Relaxed structures from a DFT study of Si on Nb's site at the 1/2⟨111⟩ edge dislocation in Nb (Im-3m)

They can include metastable forms and reference structures, such as a clean host or a free molecule. Learned potentials proposed many of the starting structures, and made any amorphous part.

The defect in the dipole's cell (Nb413Si), relaxed in PBEsol with the first 233 atoms held:
414
Lattice="32.6508 0 0 0.5205 27.8185 -2.6723 0 0 8.0168" pbc="T T T"
Nb 3.41 17.716 -1.375
Nb 6.192 17.789 -1.361
Nb 11.879 22.409 -1.353
Nb 14.924 26.809 -1.356
Nb 11.954 26.943 -1.353
Nb 9.033 27.004 -1.351
Nb 8.995 17.804 -1.336
Nb 11.789 17.762 -1.32
Nb 3.279 22.367 -1.34
Nb 6.155 22.422 -1.344
Nb 9.017 22.437 -1.348
Nb 3.171 26.859 -1.346
Nb 6.121 26.969 -1.348
Nb 3.302 5.685 -0.053
Nb 6.39 5.885 -0.086
Nb 30.233 0.993 -0.014
Nb 0.581 1.146 -0.026
Nb 15.481 1.141 0.003
Nb 3.584 1.307 -0.032
Nb 12.477 1.31 0.004
Nb 6.557 1.438 -0.029
Nb 9.505 1.443 -0.002
Nb 21.5 5.403 -0.008
Nb 24.36 5.384 -0.013
Nb 27.224 5.407 -0.016
Nb 18.624 5.462 0.002
Nb 30.104 5.469 -0.021
Nb 0.351 5.561 -0.037
Nb 15.724 5.557 0.021
Nb 12.765 5.692 0.037
Nb 16.091 10.279 -0.03
Nb 32.67 10.267 0.012
Nb 2.693 10.448 0
Nb 13.425 10.468 -0.014
Nb 5.356 10.669 -0.003
Nb 10.761 10.688 -0.009
Nb 8.059 10.792 -0.005
Nb 2.559 15.285 -0.034
Nb 13.566 15.306 0.016
Nb 5.293 15.411 -0.029
Nb 10.831 15.423 0.014
Nb 8.061 15.461 -0.008
Nb 5.227 20.105 -0.019
Nb 8.063 20.132 -0.009
Nb 10.899 20.116 -0.001
Nb 2.25 24.59 0.007
Nb 13.863 24.626 -0.031
Nb 5.172 24.683 -0.001
Nb 8.065 24.728 -0.011
Nb 10.952 24.707 -0.021
Nb 9.659 5.895 0.06
Nb 4.67 8.166 1.25
Nb 7.227 8.385 1.241
Nb 20.5 3.145 1.339
Nb 23.394 3.094 1.328
Nb 26.281 3.11 1.319
Nb 17.57 3.249 1.349
Nb 29.187 3.184 1.31
Nb 32.135 3.3 1.299
Nb 2.482 3.455 1.286
Nb 5.515 3.633 1.29
Nb 8.533 3.694 1.328
Nb 20.587 7.726 1.312
Nb 23.418 7.691 1.316
Nb 26.255 7.699 1.328
Nb 29.085 7.746 1.334
Nb 17.778 7.8 1.318
Nb 31.895 7.833 1.331
Nb 15.009 7.916 1.344
Nb 2.006 7.959 1.305
Nb 1.711 12.812 1.332
Nb 4.395 12.996 1.317
Nb 12.624 12.958 1.338
Nb 7.131 13.103 1.322
Nb 9.905 13.091 1.343
Nb 4.333 17.747 1.3
Nb 7.125 17.8 1.319
Nb 9.928 17.796 1.343
Nb 4.239 22.39 1.33
Nb 7.11 22.431 1.327
Nb 9.97 22.432 1.323
Nb 12.837 22.391 1.317
Nb 1.178 26.762 1.334
Nb 4.16 26.903 1.324
Nb 12.938 26.906 1.319
Nb 7.095 26.991 1.324
Nb 10.002 26.994 1.32
Nb 14.587 3.4 1.363
Nb 11.556 3.588 1.361
Nb 12.324 8.103 1.392
Nb 9.76 8.363 1.449
Nb 12.713 17.734 1.354
Nb 1.583 1.199 2.643
Nb 4.579 1.356 2.639
Nb 7.54 1.46 2.65
Nb 31.067 5.497 2.647
Nb 1.327 5.598 2.631
Nb 4.307 5.744 2.611
Nb 7.445 5.911 2.619
Nb 16.988 10.227 2.637
Nb 3.465 15.334 2.638
Nb 6.213 15.436 2.649
Nb 3.344 20.066 2.65
Nb 11.918 24.685 2.648
Nb 31.23 1.042 2.654
Nb 16.484 1.085 2.673
Nb 13.477 1.254 2.675
Nb 10.491 1.409 2.674
Nb 19.585 5.438 2.669
Nb 22.454 5.392 2.662
Nb 25.314 5.388 2.658
Nb 28.182 5.424 2.655
Nb 16.697 5.521 2.687
Nb 13.761 5.641 2.702
Nb 10.708 5.841 2.738
Nb 0.913 10.322 2.68
Nb 14.311 10.4 2.653
Nb 3.578 10.52 2.668
Nb 11.655 10.622 2.663
Nb 6.257 10.727 2.669
Nb 8.96 10.781 2.669
Nb 11.748 15.392 2.689
Nb 8.987 15.458 2.673
Nb 6.172 20.118 2.656
Nb 9.008 20.131 2.667
Nb 11.842 20.102 2.672
Nb 3.228 24.626 2.676
Nb 6.139 24.705 2.668
Nb 9.026 24.729 2.659
Nb 5.519 8.267 3.889
Nb 21.468 3.121 4.008
Nb 24.356 3.092 3.997
Nb 27.246 3.13 3.988
Nb 18.552 3.208 4.018
Nb 30.165 3.218 3.98
Nb 0.478 3.348 3.967
Nb 15.587 3.345 4.031
Nb 3.492 3.516 3.958
Nb 12.568 3.525 4.036
Nb 6.523 3.672 3.973
Nb 9.539 3.677 4.014
Nb 21.529 7.71 3.985
Nb 24.364 7.689 3.992
Nb 27.2 7.711 4.003
Nb 18.711 7.77 3.987
Nb 30.025 7.771 4.008
Nb 0.172 7.871 3.996
Nb 15.926 7.873 4.006
Nb 2.905 8.016 3.965
Nb 13.208 8.029 4.043
Nb 8.07 8.384 3.988
Nb 2.602 12.876 4
Nb 13.518 12.897 4.004
Nb 5.299 13.046 3.986
Nb 8.057 13.111 4.001
Nb 10.819 13.059 4.019
Nb 5.261 17.772 3.977
Nb 8.06 17.805 4
Nb 10.86 17.782 4.021
Nb 5.198 22.408 4.001
Nb 8.063 22.436 3.999
Nb 10.923 22.423 3.994
Nb 2.176 26.812 4.002
Nb 5.144 26.94 3.997
Nb 13.928 26.86 3.991
Nb 8.065 27.003 3.995
Nb 10.976 26.972 3.992
Nb 10.613 8.295 4.126
Nb 17.484 1.03 5.343
Nb 32.231 1.093 5.322
Nb 14.479 1.197 5.348
Nb 2.585 1.254 5.315
Nb 5.571 1.402 5.312
Nb 11.483 1.362 5.349
Nb 8.523 1.462 5.334
Nb 20.543 5.418 5.339
Nb 23.407 5.386 5.333
Nb 26.268 5.395 5.329
Nb 29.142 5.445 5.326
Nb 32.032 5.528 5.313
Nb 2.31 5.639 5.299
Nb 5.342 5.82 5.266
Nb 15.199 10.337 5.321
Nb 1.804 10.383 5.349
Nb 12.541 10.544 5.335
Nb 4.464 10.599 5.34
Nb 9.86 10.743 5.339
Nb 7.158 10.771 5.339
Nb 4.376 15.377 5.312
Nb 7.136 15.454 5.328
Nb 4.285 20.088 5.324
Nb 7.117 20.128 5.332
Nb 9.954 20.126 5.343
Nb 12.782 20.083 5.344
Nb 4.203 24.656 5.346
Nb 7.102 24.72 5.337
Nb 9.988 24.722 5.328
Nb 12.888 24.658 5.317
Nb 17.661 5.49 5.352
Nb 14.746 5.596 5.37
Nb 11.752 5.76 5.393
Nb 8.58 5.912 5.356
Nb 31.768 10.217 5.36
Nb 9.91 15.445 5.353
Nb 12.66 15.353 5.362
Nb 31.147 3.257 6.648
Nb 1.477 3.4 6.634
Nb 4.504 3.579 6.631
Nb 3.794 8.084 6.621
Nb 6.368 8.347 6.551
Nb 22.432 3.104 6.676
Nb 25.318 3.097 6.667
Nb 19.529 3.174 6.687
Nb 28.215 3.155 6.657
Nb 16.581 3.294 6.699
Nb 13.58 3.459 6.709
Nb 10.547 3.64 6.699
Nb 7.53 3.692 6.659
Nb 19.647 7.746 6.658
Nb 22.473 7.699 6.658
Nb 25.31 7.691 6.669
Nb 28.143 7.726 6.677
Nb 16.848 7.834 6.669
Nb 30.961 7.8 6.679
Nb 1.093 7.912 6.66
Nb 14.101 7.968 6.701
Nb 8.903 8.386 6.742
Nb 14.409 12.833 6.669
Nb 3.497 12.938 6.667
Nb 11.725 13.014 6.689
Nb 6.211 13.083 6.66
Nb 8.982 13.107 6.681
Nb 11.458 8.194 6.768
Nb 25.283 17.077 -1.351
Nb 27.978 17.236 -1.357
Nb 30.633 17.421 -1.371
Nb 0.669 17.585 -1.377
Nb 20.626 22.091 -1.392
Nb 17.653 22.244 -1.38
Nb 14.753 22.342 -1.361
Nb 20.944 26.462 -1.364
Nb 17.936 26.643 -1.362
Nb 22.585 17.137 -1.332
Nb 19.925 17.324 -1.341
Nb 17.251 17.504 -1.33
Nb 14.546 17.656 -1.317
Nb 23.837 21.774 -1.342
Nb 27.141 22 -1.3
Nb 30.136 22.167 -1.322
Nb 33.045 22.284 -1.334
Nb 23.899 26.331 -1.349
Nb 26.827 26.39 -1.327
Nb 29.815 26.551 -1.325
Nb 32.827 26.713 -1.335
Nb 21.866 19.621 -0.124
Nb 21.447 0.847 -0.004
Nb 24.352 0.807 -0.009
Nb 27.264 0.863 -0.009
Nb 18.487 0.978 -0.003
Nb 21.573 10.05 -0.036
Nb 24.371 10.021 -0.018
Nb 27.171 10.046 0.003
Nb 18.808 10.143 -0.039
Nb 29.943 10.135 0.013
Nb 24.379 14.728 -0.019
Nb 21.634 14.808 -0.026
Nb 27.128 14.793 -0.008
Nb 29.828 14.935 -0.018
Nb 18.939 14.957 -0.012
Nb 16.262 15.137 0.004
Nb 32.509 15.113 -0.029
Si 24.386 19.275 -0.027
Nb 19.218 19.823 -0.035
Nb 29.553 19.793 0.007
Nb 32.253 19.933 -0.019
Nb 2.406 20.037 -0.025
Nb 16.517 19.961 -0.008
Nb 13.718 20.059 0.001
Nb 22.879 24.098 -0.041
Nb 25.876 24.084 0.018
Nb 19.832 24.318 -0.049
Nb 28.92 24.286 0.026
Nb 16.818 24.501 -0.043
Nb 31.937 24.463 0.019
Nb 26.908 19.597 0.094
Nb 23.449 12.372 1.308
Nb 26.22 12.39 1.33
Nb 20.693 12.451 1.299
Nb 28.972 12.48 1.34
Nb 17.981 12.592 1.306
Nb 31.68 12.633 1.338
Nb 15.303 12.772 1.319
Nb 23.483 17.086 1.314
Nb 26.183 17.122 1.296
Nb 20.791 17.26 1.323
Nb 28.848 17.298 1.309
Nb 18.141 17.446 1.341
Nb 31.524 17.477 1.301
Nb 1.577 17.632 1.293
Nb 24.897 21.773 1.3
Nb 21.611 22.022 1.271
Nb 18.623 22.199 1.294
Nb 1.358 22.311 1.335
Nb 15.718 22.315 1.307
Nb 24.865 26.327 1.332
Nb 21.933 26.41 1.311
Nb 27.814 26.437 1.348
Nb 18.939 26.587 1.308
Nb 30.816 26.604 1.343
Nb 15.925 26.757 1.313
Nb 15.457 17.61 1.352
Nb 28.124 22.063 1.366
Nb 31.105 22.213 1.353
Nb 22.73 19.512 2.461
Nb 22.502 10.034 2.64
Nb 19.722 10.101 2.632
Nb 30.723 14.993 2.649
Nb 0.755 15.172 2.642
Nb 20.136 19.755 2.615
Nb 0.541 19.971 2.648
Nb 20.852 24.244 2.632
Nb 17.82 24.442 2.626
Nb 14.842 24.591 2.639
Nb 22.419 0.821 2.668
Nb 25.317 0.812 2.661
Nb 19.48 0.927 2.668
Nb 28.245 0.902 2.661
Nb 25.305 10.02 2.661
Nb 28.099 10.068 2.68
Nb 30.858 10.173 2.686
Nb 22.53 14.728 2.657
Nb 25.297 14.735 2.655
Nb 28.038 14.82 2.661
Nb 19.831 14.896 2.656
Nb 17.153 15.075 2.672
Nb 14.469 15.254 2.685
Nb 25.241 19.401 2.705
Nb 27.773 19.647 2.724
Nb 30.437 19.843 2.671
Nb 17.421 19.924 2.664
Nb 14.652 20.03 2.673
Nb 23.878 24.08 2.652
Nb 26.88 24.148 2.684
Nb 29.925 24.349 2.698
Nb 32.929 24.509 2.686
Nb 22.738 21.909 3.946
Nb 21.609 12.411 3.974
Nb 24.375 12.363 3.99
Nb 27.143 12.403 4.007
Nb 18.879 12.54 3.975
Nb 29.879 12.524 4.013
Nb 16.193 12.71 3.987
Nb 32.575 12.692 4.009
Nb 24.381 17.033 3.99
Nb 21.704 17.184 3.99
Nb 27.064 17.166 3.991
Nb 19.035 17.386 4.008
Nb 29.738 17.358 3.979
Nb 32.418 17.535 3.969
Nb 16.358 17.56 4.021
Nb 2.489 17.676 3.967
Nb 13.634 17.697 4.027
Nb 26.007 21.892 4.037
Nb 19.629 22.146 3.966
Nb 29.125 22.116 4.024
Nb 32.08 22.247 4.013
Nb 2.319 22.342 4.005
Nb 16.68 22.279 3.976
Nb 13.795 22.369 3.987
Nb 22.916 26.364 3.991
Nb 25.848 26.351 4.01
Nb 19.94 26.528 3.98
Nb 28.816 26.497 4.021
Nb 16.929 26.701 3.984
Nb 31.823 26.659 4.013
Nb 23.386 0.811 5.338
Nb 26.286 0.833 5.333
Nb 20.467 0.884 5.338
Nb 29.235 0.946 5.332
Nb 23.437 10.021 5.32
Nb 26.24 10.032 5.342
Nb 20.647 10.073 5.306
Nb 17.894 10.182 5.308
Nb 23.46 14.739 5.325
Nb 26.229 14.718 5.323
Nb 20.726 14.837 5.321
Nb 28.934 14.876 5.328
Nb 18.046 15.017 5.339
Nb 31.617 15.051 5.318
Nb 1.654 15.232 5.312
Nb 23.538 19.405 5.264
Nb 21.006 19.68 5.265
Nb 18.335 19.872 5.318
Nb 31.351 19.896 5.325
Nb 1.469 20.005 5.319
Nb 15.58 19.998 5.343
Nb 24.877 24.074 5.341
Nb 21.872 24.169 5.309
Nb 18.827 24.385 5.294
Nb 15.828 24.548 5.306
Nb 29.025 10.095 5.356
Nb 15.367 15.196 5.353
Nb 28.639 19.725 5.376
Nb 27.9 24.215 5.362
Nb 30.933 24.405 5.366
Nb 1.267 24.553 5.353
Nb 26.049 19.492 5.52
Nb 22.53 12.396 6.65
Nb 19.784 12.494 6.646
Nb 25.299 12.369 6.671
Nb 28.059 12.44 6.684
Nb 30.781 12.575 6.685
Nb 17.085 12.651 6.655
Nb 0.816 12.754 6.679

The defect in the dipole's cell (Nb413Si), relaxed in PBEsol with the first 233 atoms held:
414
Lattice="32.6508 0 0 0.5205 27.8185 -2.6723 0 0 8.0168" pbc="T T T"
Nb 3.41 17.716 -1.375
Nb 6.192 17.789 -1.361
Nb 11.879 22.409 -1.353
Nb 14.924 26.809 -1.356
Nb 11.954 26.943 -1.353
Nb 9.033 27.004 -1.351
Nb 14.547 17.658 -1.321
Nb 8.995 17.804 -1.336
Nb 11.789 17.762 -1.32
Nb 6.155 22.422 -1.344
Nb 9.017 22.437 -1.348
Nb 3.171 26.859 -1.346
Nb 6.121 26.969 -1.348
Nb 3.302 5.685 -0.053
Nb 6.39 5.885 -0.086
Nb 15.481 1.141 0.003
Nb 3.584 1.307 -0.032
Nb 12.477 1.31 0.004
Nb 6.557 1.438 -0.029
Nb 9.505 1.443 -0.002
Nb 21.5 5.403 -0.008
Nb 27.224 5.407 -0.016
Nb 18.624 5.462 0.002
Nb 30.104 5.469 -0.021
Nb 0.351 5.561 -0.037
Nb 15.724 5.557 0.021
Nb 12.765 5.692 0.037
Nb 21.573 10.046 -0.038
Nb 24.371 10.016 -0.019
Nb 27.172 10.042 0.006
Nb 18.805 10.137 -0.041
Nb 29.946 10.129 0.016
Nb 16.091 10.279 -0.03
Nb 32.67 10.267 0.012
Nb 2.693 10.448 0
Nb 13.425 10.468 -0.014
Nb 5.356 10.669 -0.003
Nb 10.761 10.688 -0.009
Nb 8.059 10.792 -0.005
Nb 2.559 15.285 -0.034
Nb 13.566 15.306 0.016
Nb 5.293 15.411 -0.029
Nb 10.831 15.423 0.014
Nb 8.061 15.461 -0.008
Nb 5.227 20.105 -0.019
Nb 8.063 20.132 -0.009
Nb 10.899 20.116 -0.001
Nb 13.72 20.061 -0.001
Nb 13.863 24.626 -0.031
Nb 5.172 24.683 -0.001
Nb 8.065 24.728 -0.011
Nb 10.952 24.707 -0.021
Nb 9.659 5.895 0.06
Nb 4.67 8.166 1.25
Nb 7.227 8.385 1.241
Nb 17.57 3.249 1.349
Nb 32.135 3.3 1.299
Nb 2.482 3.455 1.286
Nb 5.515 3.633 1.29
Nb 8.533 3.694 1.328
Nb 20.587 7.726 1.312
Nb 23.418 7.691 1.316
Nb 26.255 7.699 1.328
Nb 29.085 7.746 1.334
Nb 17.778 7.8 1.318
Nb 31.895 7.833 1.331
Nb 15.009 7.916 1.344
Nb 2.006 7.959 1.305
Nb 17.977 12.588 1.302
Nb 1.711 12.812 1.332
Nb 15.299 12.77 1.318
Nb 4.395 12.996 1.317
Nb 12.624 12.958 1.338
Nb 7.131 13.103 1.322
Nb 9.905 13.091 1.343
Nb 4.333 17.747 1.3
Nb 7.125 17.8 1.319
Nb 9.928 17.796 1.343
Nb 4.239 22.39 1.33
Nb 7.11 22.431 1.327
Nb 9.97 22.432 1.323
Nb 12.837 22.391 1.317
Nb 4.16 26.903 1.324
Nb 12.938 26.906 1.319
Nb 7.095 26.991 1.324
Nb 10.002 26.994 1.32
Nb 14.587 3.4 1.363
Nb 11.556 3.588 1.361
Nb 12.324 8.103 1.392
Nb 9.76 8.363 1.449
Nb 12.713 17.734 1.354
Nb 1.583 1.199 2.643
Nb 4.579 1.356 2.639
Nb 7.54 1.46 2.65
Nb 31.067 5.497 2.647
Nb 1.327 5.598 2.631
Nb 4.307 5.744 2.611
Nb 7.445 5.911 2.619
Nb 22.504 10.029 2.639
Nb 19.723 10.1 2.63
Nb 16.988 10.227 2.637
Nb 3.465 15.334 2.638
Nb 6.213 15.436 2.649
Nb 11.918 24.685 2.648
Nb 13.477 1.254 2.675
Nb 10.491 1.409 2.674
Nb 19.585 5.438 2.669
Nb 22.454 5.392 2.662
Nb 28.182 5.424 2.655
Nb 16.697 5.521 2.687
Nb 13.761 5.641 2.702
Nb 10.708 5.841 2.738
Nb 25.306 10.019 2.662
Nb 28.101 10.064 2.683
Nb 30.86 10.171 2.688
Nb 0.913 10.322 2.68
Nb 14.311 10.4 2.653
Nb 3.578 10.52 2.668
Nb 11.655 10.622 2.663
Nb 6.257 10.727 2.669
Nb 8.96 10.781 2.669
Nb 14.467 15.253 2.684
Nb 11.748 15.392 2.689
Nb 8.987 15.458 2.673
Nb 6.172 20.118 2.656
Nb 9.008 20.131 2.667
Nb 11.842 20.102 2.672
Nb 6.139 24.705 2.668
Nb 9.026 24.729 2.659
Nb 5.519 8.267 3.889
Nb 0.478 3.348 3.967
Nb 15.587 3.345 4.031
Nb 3.492 3.516 3.958
Nb 12.568 3.525 4.036
Nb 6.523 3.672 3.973
Nb 9.539 3.677 4.014
Nb 21.529 7.71 3.985
Nb 24.364 7.689 3.992
Nb 27.2 7.711 4.003
Nb 18.711 7.77 3.987
Nb 30.025 7.771 4.008
Nb 0.172 7.871 3.996
Nb 15.926 7.873 4.006
Nb 2.905 8.016 3.965
Nb 13.208 8.029 4.043
Nb 8.07 8.384 3.988
Nb 18.876 12.534 3.97
Nb 16.19 12.708 3.986
Nb 32.579 12.689 4.011
Nb 2.602 12.876 4
Nb 13.518 12.897 4.004
Nb 5.299 13.046 3.986
Nb 8.057 13.111 4.001
Nb 10.819 13.059 4.019
Nb 13.632 17.699 4.026
Nb 5.261 17.772 3.977
Nb 8.06 17.805 4
Nb 10.86 17.782 4.021
Nb 5.198 22.408 4.001
Nb 8.063 22.436 3.999
Nb 10.923 22.423 3.994
Nb 13.797 22.369 3.985
Nb 5.144 26.94 3.997
Nb 13.928 26.86 3.991
Nb 8.065 27.003 3.995
Nb 10.976 26.972 3.992
Nb 10.613 8.295 4.126
Nb 14.479 1.197 5.348
Nb 2.585 1.254 5.315
Nb 5.571 1.402 5.312
Nb 11.483 1.362 5.349
Nb 8.523 1.462 5.334
Nb 20.543 5.418 5.339
Nb 23.407 5.386 5.333
Nb 26.268 5.395 5.329
Nb 29.142 5.445 5.326
Nb 32.032 5.528 5.313
Nb 2.31 5.639 5.299
Nb 5.342 5.82 5.266
Nb 23.437 10.02 5.318
Nb 26.24 10.027 5.343
Nb 20.645 10.069 5.304
Nb 17.893 10.18 5.306
Nb 15.199 10.337 5.321
Nb 1.804 10.383 5.349
Nb 12.541 10.544 5.335
Nb 4.464 10.599 5.34
Nb 9.86 10.743 5.339
Nb 7.158 10.771 5.339
Nb 4.376 15.377 5.312
Nb 7.136 15.454 5.328
Nb 4.285 20.088 5.324
Nb 7.117 20.128 5.332
Nb 9.954 20.126 5.343
Nb 12.782 20.083 5.344
Nb 4.203 24.656 5.346
Nb 7.102 24.72 5.337
Nb 9.988 24.722 5.328
Nb 12.888 24.658 5.317
Nb 17.661 5.49 5.352
Nb 14.746 5.596 5.37
Nb 11.752 5.76 5.393
Nb 8.58 5.912 5.356
Nb 29.026 10.093 5.359
Nb 31.768 10.217 5.36
Nb 15.363 15.196 5.351
Nb 9.91 15.445 5.353
Nb 12.66 15.353 5.362
Nb 1.477 3.4 6.634
Nb 4.504 3.579 6.631
Nb 3.794 8.084 6.621
Nb 6.368 8.347 6.551
Nb 16.581 3.294 6.699
Nb 13.58 3.459 6.709
Nb 10.547 3.64 6.699
Nb 7.53 3.692 6.659
Nb 19.647 7.746 6.658
Nb 22.473 7.699 6.658
Nb 25.31 7.691 6.669
Nb 28.143 7.726 6.677
Nb 16.848 7.834 6.669
Nb 30.961 7.8 6.679
Nb 1.093 7.912 6.66
Nb 14.101 7.968 6.701
Nb 8.903 8.386 6.742
Nb 17.082 12.647 6.652
Nb 0.82 12.751 6.68
Nb 14.409 12.833 6.669
Nb 3.497 12.938 6.667
Nb 11.725 13.014 6.689
Nb 6.211 13.083 6.66
Nb 8.982 13.107 6.681
Nb 11.458 8.194 6.768
Nb 27.959 17.209 -1.35
Nb 30.633 17.413 -1.356
Nb 0.671 17.581 -1.372
Nb 20.668 22.07 -1.398
Nb 17.671 22.242 -1.377
Nb 14.758 22.345 -1.364
Nb 23.902 26.363 -1.366
Nb 26.859 26.426 -1.373
Nb 20.936 26.468 -1.373
Nb 17.935 26.64 -1.366
Nb 22.585 17.105 -1.34
Nb 25.264 17.111 -1.333
Nb 19.903 17.292 -1.34
Nb 17.24 17.498 -1.33
Nb 23.869 21.964 -1.332
Nb 30.117 22.162 -1.316
Nb 33.047 22.28 -1.334
Nb 3.279 22.368 -1.342
Nb 29.828 26.55 -1.342
Nb 32.827 26.711 -1.341
Nb 27.068 21.969 -1.228
Nb 21.818 19.533 -0.119
Nb 19.852 24.303 -0.054
Nb 24.348 0.818 -0.022
Nb 21.445 0.852 -0.01
Nb 27.264 0.866 -0.027
Nb 18.489 0.972 -0.005
Nb 30.23 0.991 -0.025
Nb 0.582 1.147 -0.029
Nb 24.359 5.384 -0.015
Nb 24.385 14.747 -0.008
Nb 21.634 14.778 -0.022
Nb 27.125 14.785 -0.004
Nb 18.932 14.942 -0.014
Nb 29.827 14.926 -0.01
Nb 16.254 15.131 0.001
Nb 32.512 15.108 -0.024
Nb 24.37 19.605 0.029
Nb 19.221 19.808 -0.042
Nb 29.552 19.773 0.029
Nb 32.27 19.928 -0.009
Nb 2.408 20.036 -0.025
Nb 16.504 19.961 -0.012
Nb 22.882 24.165 -0.043
Nb 25.905 24.184 -0.035
Nb 28.931 24.289 0.006
Nb 16.827 24.497 -0.047
Nb 31.936 24.458 0.012
Nb 2.249 24.593 0.004
Nb 26.955 19.547 0.144
Si 25.368 21.928 1.219
Nb 20.501 3.141 1.34
Nb 23.393 3.097 1.327
Nb 26.279 3.112 1.313
Nb 29.187 3.184 1.305
Nb 20.698 12.444 1.299
Nb 23.456 12.377 1.316
Nb 26.219 12.39 1.332
Nb 28.967 12.476 1.343
Nb 31.679 12.631 1.342
Nb 23.486 17.109 1.328
Nb 20.784 17.205 1.336
Nb 26.167 17.154 1.335
Nb 28.853 17.276 1.322
Nb 18.124 17.434 1.338
Nb 31.53 17.471 1.312
Nb 1.578 17.627 1.296
Nb 21.662 21.972 1.258
Nb 18.642 22.192 1.284
Nb 1.359 22.312 1.337
Nb 15.72 22.316 1.303
Nb 24.878 26.336 1.319
Nb 21.946 26.394 1.308
Nb 27.826 26.434 1.325
Nb 18.948 26.574 1.305
Nb 30.822 26.604 1.333
Nb 1.177 26.765 1.329
Nb 15.93 26.755 1.313
Nb 15.45 17.608 1.35
Nb 28.185 22.029 1.381
Nb 31.122 22.206 1.356
Nb 25.325 0.826 2.649
Nb 31.229 1.044 2.649
Nb 0.757 15.168 2.645
Nb 22.632 19.426 2.565
Nb 20.097 19.73 2.613
Nb 3.344 20.065 2.649
Nb 23.916 24.036 2.602
Nb 26.89 24.136 2.647
Nb 20.872 24.225 2.615
Nb 17.828 24.438 2.621
Nb 14.845 24.589 2.637
Nb 22.418 0.828 2.664
Nb 19.479 0.924 2.668
Nb 28.254 0.908 2.651
Nb 16.488 1.082 2.673
Nb 25.314 5.389 2.657
Nb 25.298 14.749 2.664
Nb 22.547 14.752 2.656
Nb 28.03 14.823 2.67
Nb 19.824 14.874 2.653
Nb 30.722 14.986 2.658
Nb 17.145 15.07 2.669
Nb 25.179 19.631 2.699
Nb 30.443 19.839 2.689
Nb 17.415 19.916 2.651
Nb 0.541 19.964 2.659
Nb 14.649 20.034 2.67
Nb 29.918 24.341 2.69
Nb 32.929 24.51 2.684
Nb 3.229 24.627 2.674
Nb 27.795 19.599 2.774
Nb 22.674 21.917 3.935
Nb 21.468 3.115 4.007
Nb 24.355 3.09 3.992
Nb 27.244 3.13 3.983
Nb 18.556 3.202 4.017
Nb 30.162 3.217 3.978
Nb 21.613 12.409 3.975
Nb 24.377 12.37 3.994
Nb 27.138 12.409 4.009
Nb 29.877 12.519 4.017
Nb 21.689 17.145 4.011
Nb 24.384 17.086 4.003
Nb 27.061 17.158 3.994
Nb 29.741 17.345 3.997
Nb 19.012 17.365 4.01
Nb 32.423 17.527 3.979
Nb 16.348 17.556 4.019
Nb 2.49 17.675 3.969
Nb 26.029 21.924 4.032
Nb 19.638 22.14 3.952
Nb 29.124 22.098 4.046
Nb 32.074 22.247 4.022
Nb 2.319 22.341 4.005
Nb 16.692 22.279 3.973
Nb 25.848 26.346 3.98
Nb 22.912 26.377 3.98
Nb 19.943 26.517 3.973
Nb 28.821 26.486 4.001
Nb 16.932 26.697 3.981
Nb 31.826 26.657 4.005
Nb 2.176 26.813 3.999
Nb 23.385 0.806 5.33
Nb 26.29 0.832 5.318
Nb 20.464 0.879 5.336
Nb 29.234 0.941 5.322
Nb 17.489 1.025 5.342
Nb 32.228 1.093 5.319
Nb 23.465 14.735 5.334
Nb 20.727 14.822 5.32
Nb 26.212 14.759 5.336
Nb 28.932 14.863 5.34
Nb 18.037 15.007 5.337
Nb 31.617 15.049 5.324
Nb 1.655 15.228 5.314
Nb 23.539 19.494 5.279
Nb 20.966 19.643 5.255
Nb 18.324 19.866 5.316
Nb 31.349 19.885 5.347
Nb 1.473 20.004 5.322
Nb 15.581 20 5.339
Nb 24.888 24.105 5.303
Nb 21.892 24.176 5.288
Nb 27.892 24.204 5.349
Nb 18.839 24.376 5.292
Nb 15.834 24.544 5.305
Nb 28.646 19.711 5.401
Nb 30.933 24.403 5.36
Nb 1.269 24.552 5.35
Nb 26.067 19.493 5.451
Nb 31.146 3.256 6.646
Nb 19.786 12.484 6.642
Nb 22.428 3.101 6.674
Nb 25.314 3.094 6.659
Nb 19.528 3.172 6.688
Nb 28.213 3.151 6.651
Nb 22.535 12.388 6.653
Nb 25.301 12.374 6.672
Nb 28.054 12.437 6.686
Nb 30.78 12.573 6.688
